| formula | system | theory | remark | result |
|---|---|---|---|---|
| gas-phase insertion reaction of SiCl2 with SiH3N(CH3)2 giving CH3N(CH3)SiH2SiHCl2 | - | r2SCAN-D4//ωB97X-D3(BJ) | the same calculation in ωB97M-V missed its lab check on activation energies | activation enthalpy at 298 K (from separated reactants, singlet path) 3.6 kJ/mol |
| the gas-phase reaction La(iBu)3 → LaH(iBu)2 + Me2C=CH2 | - | ωB97M(2)//PBE0-D3(BJ) | not checked against measurements; the saddle lies below the separated products | activation enthalpy at 298 K (one step) 71.2 kJ/mol |
| gas-phase reaction Al(CH3CH(CH2)CH3)F2 → Al(CH3)F2 + CH3CHCH2 | - | RPBE//PBE0-D3(BJ) | the same calculation in ωB97M-V missed its lab check on main-group barriers | activation enthalpy at 298 K (one step) 136.7 kJ/mol |
| gas-phase addition of SiH2Cl2 to MoO2F2 to form MoO(SiH2ClO)ClF2 | - | PBE0-D3(BJ)//ωB97X-D3(BJ) | not checked against measurements | activation enthalpy at 298 K (from separated reactants, singlet path) 49.4 kJ/mol |
| the gas-phase ligand exchange MoO2I2 + SiH2Cl2 → MoO2ClI + SiH2ClI | - | PBE0-D3(BJ)//ωB97X-D3(BJ) | not checked against measurements | activation enthalpy at 298 K (from separated reactants, singlet path) 95.6 kJ/mol |
| gas-phase reaction Al(C2H5)2(EtCp) → Al(C2H5)2(CH3) + cyclo[C(CH2)CHCHCHCH] | - | ωB97M-V//PBE0-D3(BJ) | this method missed its lab check on main-group barriers; a bond opens before this saddle, over an unknown barrier | activation enthalpy at 298 K (one step) 202.7 kJ/mol |
| the gas-phase silylation TaF5 + SiH4 → Ta(SiH3)F4 + HF | - | ωB97M-V//ωB97X-D3(BJ) | not checked against measurements | activation enthalpy at 298 K (from separated reactants, singlet path) 185.1 kJ/mol |
| gas-phase protolysis WH2Cp2 + HCl → WHCp2Cl + H2 | - | PBE0-D3(BJ)//ωB97X-D3(BJ) | the same calculation in ωB97M-V missed its lab check on activation energies | activation enthalpy at 298 K (from separated reactants, singlet path) 112.7 kJ/mol |
| gas-phase reaction V(NEtMe)4 + HF → VF(NEtMe)3 + HNEtMe | - | ωB97M-V//PBE0-D3(BJ) | not checked against measurements; the reactants first form a complex; the barrier from the reactants' complex may be much higher | activation enthalpy at 298 K (one step, from separated reactants) -34.1 kJ/mol; Gibbs energy of activation at 298 K and 1 bar (one step, from separated reactants) 16 kJ/mol; Gibbs energy of activation at 500 K and 1 bar (one step, from separated reactants) 50 kJ/mol; Gibbs energy of activation at 700 K and 1 bar (one step, from separated reactants) 83 kJ/mol |
| oxidative addition reaction PtCl2(CO) + Si2H6 → Pt(SiH3)2Cl2(CO) in the gas phase | - | PW6B95-D3(BJ)//ωB97X-D3(BJ) | the same calculation in ωB97M-V missed its lab check on activation energies | activation enthalpy at 298 K (from separated reactants, singlet path) -78.4 kJ/mol |
| the gas-phase ligand exchange Ru(acac)2(CO)2 + Si2H6 → RuH(acac)(CO)2 + CH3C(O)CHC(CH3)OSiH2SiH3 | acac: acetylacetonate | ωB97M-V//ωB97X-D3(BJ) | not checked against measurements; part of the path wasn't followed, so the barrier may be higher | activation enthalpy at 298 K (from separated reactants, singlet path) 100.9 kJ/mol |
| gas-phase reaction La(vinyl)3 → LaH(vinyl)2 + C2H2 | - | PBE0-D3(BJ) | not checked against measurements; the saddle lies below the separated products | activation enthalpy at 298 K (one step) 162.2 kJ/mol; activation entropy at 298 K and 1 bar (one step) -3 J/(mol K) |
| gas-phase reaction SeHCl → Se + HCl | - | ωB97M-V | not checked against measurements; the products need a change of spin | activation enthalpy at 298 K (one step) 194.7 kJ/mol; Gibbs energy of activation at 298 K and 1 bar (one step) 194 kJ/mol; Gibbs energy of activation at 500 K and 1 bar (one step) 194 kJ/mol; Gibbs energy of activation at 700 K and 1 bar (one step) 194 kJ/mol; activation entropy at 298 K and 1 bar (one step) 2 J/(mol K) |
| gas-phase reaction Si(NEt2)(OMe)3 → SiH(OMe)3 + EtN=CHMe | - | ωB97M-V//PBE0-D3(BJ) | not checked against measurements | activation enthalpy at 298 K (one step) 300.9 kJ/mol; Gibbs energy of activation at 298 K and 1 bar (one step) 308 kJ/mol; Gibbs energy of activation at 500 K and 1 bar (one step) 310 kJ/mol; Gibbs energy of activation at 700 K and 1 bar (one step) 312 kJ/mol |
| the gas-phase reaction GaH2Me → GaH + CH4 | - | r2SCAN-D4//PBE0-D3(BJ) | not checked against measurements | activation enthalpy at 298 K (one step) 245.3 kJ/mol |
| protolysis reaction WF6(g) + (CH3)3CNH2(g) → W((CH3)3CNH)F5(g) + HF(g) | - | PW6B95-D3(BJ)//ωB97X-D3(BJ) | the same calculation in ωB97M-V missed its lab check on activation energies | activation enthalpy at 298 K (from separated reactants, singlet path) 86.0 kJ/mol |
| gas-phase reaction Sn(OMe)4 → SnH(OMe)3 + HCHO | - | r2SCAN-D4//PBE0-D3(BJ) | not checked against measurements | activation enthalpy at 298 K (one step) 187.6 kJ/mol |
| the gas-phase reaction TaF4(NiPr2) → TaF4(NHiPr) + propene | - | ωB97M-V//PBE0-D3(BJ) | not checked against measurements | activation enthalpy at 298 K (one step) 245.7 kJ/mol; Gibbs energy of activation at 298 K and 1 bar (one step) 241 kJ/mol; Gibbs energy of activation at 500 K and 1 bar (one step) 239 kJ/mol; Gibbs energy of activation at 700 K and 1 bar (one step) 237 kJ/mol |
| gas-phase reaction Al(CH3)3 + Si(OH)(OSiH3)3 → Al(OSi(OSiH3)3)(CH3)2 + CH4 | second reactant: a molecular model of a lone silanol; surface modeled: silica | PBE0-D3(BJ)//ωB97X-D3(BJ) | not checked against measurements | activation enthalpy at 298 K (from separated reactants, singlet path) -39.7 kJ/mol |
| gas-phase protolysis Ru(EtCp)(dmpd) + N2H4 → Ru(NH2NH)(dmpd) + EtCpH | EtCpH: 1-ethylcyclopentadiene, dmpd: 2,4-dimethylpentadienyl | r2SCAN-D4//ωB97X-D3(BJ) | the same calculation in ωB97M-V missed its lab check on activation energies; the saddle lies below the separated products; part of the path wasn't followed, so the barrier may be higher | activation enthalpy at 298 K (from separated reactants, singlet path) 113.9 kJ/mol |
| the gas-phase reaction SiMe3(NHSiMe3) + NH3 → SiMe3(NH2) + SiMe3(NH2) | - | PBE0-D3(BJ) | not checked against measurements; the barrier from the reactants' complex may be much higher | activation enthalpy at 298 K (one step, from separated reactants) 152.8 kJ/mol; activation entropy at 298 K and 1 bar (one step, from separated reactants) -164 J/(mol K) |
| the gas-phase reaction ScH3 + NH3 → ScH2(NH2) + H2 | - | ωB97M(2)//PBE0-D3(BJ) | not checked against measurements; the reactants first form a complex; the barrier from the reactants' complex may be much higher | activation enthalpy at 298 K (one step, from separated reactants) -76.3 kJ/mol |
| gas-phase silylation Nb((CH3)3CN)(N(CH3)2)3 + SiH4 → Nb((CH3)3CN)(N(CH3)2)2(SiH3) + HN(CH3)2 | - | PW6B95-D3(BJ)//ωB97X-D3(BJ) | not checked against measurements | activation enthalpy at 298 K (from separated reactants, singlet path) 114.2 kJ/mol |
| gas-phase reaction GaH2(NEtMe) → GaH3 + MeN=CHMe | - | ωB97M(2)//PBE0-D3(BJ) | not checked against measurements | activation enthalpy at 298 K (one step) 147.3 kJ/mol |